Computed values

Compound	Symmetry	System	Method	Surface energy [J/m2]
Fe₆PdNi₅(010) surface	#65	15.9 Å film	EAM (force field)	1.71
TiNi₂Cu(110) surface	#123	10.7 Å film	MACE-MPA-0 (machine-learned potential)	1.67